An N atom (in C11H24N3Zr; bonded to 2 C and Zr; N-C 1.44 to 1.45 Å, N-Zr 2.11 Å) of reacted ZrCp(NMe2)3 (turned into C11H24N3Zr (with H from the slab, on O)) on hydroxylated anatase TiO2(001), with 4.7 terminal OH per nm² (coverage 0.78 per nm²) was studied in r2SCAN on r2SCAN+rVV10 geometries (remark: the real surface's full reconstruction is left out; other products may be lower), where its initial-state Bader charge of N (no core hole) equals -1.27 e, its Q_Bader of N (final state, incl. core-hole charge) equals -1.21 e and its number of electrons gained by the adsorbate on core-hole formation from Bader analysis, which overestimates the charge transfer equals 0.11.
An N atom (bonded to 2 C and Si) of intact adsorbed SiH(NMe2)3 on bare Ge(100) slab with p(2×2) dimer buckling (at a coverage of 0.78/nm²) was studied in r2SCAN on r2SCAN+rVV10 geometries, where its initial-state Bader charge of N (no core hole) equals -1.57 e, its Q_Bader of N (final state, incl. core-hole charge) equals -1.35 e and its number of electrons gained by the adsorbate on core-hole formation from Bader analysis, which overestimates the charge transfer equals 0.23.
Within DFT (r2SCAN), N trapped at a vacancy of Ni in Ni2Al3 (P-3m1) (N next to 4 Al) is found to have a net Bader charge of nitrogen of -2.41 e and a V_Bader(N) of 17.2 Å³.
An N atom (in H3N2; bonded to H and N, and to Pd of the surface) of the adsorbed product of the step N2H4 → NHNH2* + H* (N2H4 dissociates at a bond to H) on bare Pd(111) (coverage 0.95 per nm²) was studied in r2SCAN on r2SCAN+rVV10 geometries (remark: the product may have lower forms), where its initial-state Bader charge of N (no core hole) equals -0.56 e, its Q_Bader of N (final state, incl. core-hole charge) equals -0.78 e and its number of electrons gained by the adsorbate on core-hole formation from Bader analysis, which overestimates the charge transfer equals 0.79.
An N atom (bonded to 2 H and C, and to Cu of the surface) of intact adsorbed (3-aminopropyl)triethoxysilane on clean Cu(111) surface (at a coverage of 0.67/nm²) was studied in r2SCAN on r2SCAN+rVV10 geometries, where its initial-state Bader charge of N (no core hole) equals -1.19 e, its Q_Bader of N (final state, incl. core-hole charge) equals -1.28 e and its number of electrons gained by the adsorbate on core-hole formation from Bader analysis, which overestimates the charge transfer equals 0.43.
The C–N complex (C_B–N_B) in hexagonal boron nitride (expt. lattice, Q = -1) was studied in DFT (r2SCAN), where its q_Bader(N) for one atom 2.5 Å from the defect center equals -1.58 e, its q_Bader(N) for one atom 2.8 Å from the defect center equals -1.88 e, its mean Bader charge per atom for 2 B atoms lying 3.2 Å from the defect center equals 2.20 e, its mean Bader charge per atom for 2 B atoms lying 3.4 Å from the defect center equals 2.21 e, its q_Bader(N) for one atom 3.5 Å from the defect center equals -2.21 e and its q_Bader(B) for one atom 3.7 Å from the defect center equals 2.21 e.
An N atom (bonded to 2 C and Hf, and to Ga of the surface; N-C 1.47 to 1.48 Å, N-Hf 2.51 Å, N-surface Ga 1.94 Å; one of 2 alike) of intact adsorbed HfCp(NMe2)3 on bare β-Ga2O3(010) (coverage 0.73 per nm²) was studied in r2SCAN on r2SCAN+rVV10 geometries (remark: the surface is metastable, as it has a lower form; partly dissociated, with a bond stretched by over 18%; a bond of the surface opens), where its initial-state Bader charge of N (no core hole) equals -1.27 e, its Q_Bader of N (final state, incl. core-hole charge) equals -1.19 e and its number of electrons gained by the adsorbate on core-hole formation from Bader analysis, which overestimates the charge transfer equals 0.29.
An N atom (in C12H33HfN4; bonded to 2 C and Hf; N-C 1.45 to 1.46 Å, N-Hf 2.07 Å; one of 2 alike) of reacted Hf(NEtMe)4 (turned into C12H33HfN4 (with H from the slab, on O)) on surface-hydroxylated bixbyite-structured In₂O₃(111) bearing 3.4 bridge-bonded OH per nm² (at a coverage of 0.56/nm²) was studied in r2SCAN on r2SCAN+rVV10 geometries (remark: other products may be lower), where its initial-state Bader charge of N (no core hole) equals -1.28 e, its Q_Bader of N (final state, incl. core-hole charge) equals -1.20 e, its number of electrons gained by the adsorbate on core-hole formation from Bader analysis, which overestimates the charge transfer equals 0.16 and its spread of the N 1s initial-state shifts across like atoms (highest minus lowest) equals 0.19 eV.
An N atom (bonded to 2 C and Zr, and to Zr of the surface; one of 2 alike) of intact adsorbed Zr(NEtMe)4 on hydroxylated monoclinic ZrO₂(-111) surface (4.5 bridging OH/nm²) (at a coverage of 0.75/nm²) was studied in r2SCAN on r2SCAN+rVV10 geometries (remark: a bond of the surface opens), where its initial-state Bader charge of N (no core hole) equals -1.23 e, its Q_Bader of N (final state, incl. core-hole charge) equals -1.18 e, its number of electrons gained by the adsorbate on core-hole formation from Bader analysis, which overestimates the charge transfer equals 0.20 and its spread of the N 1s initial-state shifts across like atoms (highest minus lowest) equals 0.05 eV.
The Ge–Hf complex (Ge_Al–Hf_Al) in aluminium nitride (charge 0, atom: N with 3 Al at 1.80 to 2.00 Å and 1 Hf at 2.00 Å, 2.0 Å from the defect) was studied in DFT (r2SCAN), where its ground-state partial charge on nitrogen from Bader analysis equals -2.17 e and its Bader charge difference Δq of N (defective minus pristine crystal) equals 0.24 e.
Within r2SCAN on r2SCAN+rVV10 geometries, an N atom (in N2, which has no bond to the surface; bonded to N; one of 2 alike) of reacted N2O (split into N2 (with no bond to the surface) and O (on Al)) on clean Al(111) surface (at a coverage of 0.91/nm²) (remark: other products may be lower; a charge-transfer final state, so the main line may lie higher) is found to have a Q_Bader of N (final state, incl. core-hole charge) of -0.70 e and a number of electrons gained by the adsorbate on core-hole formation from Bader analysis, which overestimates the charge transfer of 0.95.
Within DFT (r2SCAN), the In–vacancy complex (In_Ga–V_Ga) in gallium mononitride (charge -3, atom: N with 2 Ga at 1.84 Å and 1 In at 2.03 Å, 2.0 Å from the defect) is found to have a ground-state partial charge on nitrogen from Bader analysis of -1.54 e and a Bader charge difference Δq of N (defective minus pristine crystal) of 0.07 e.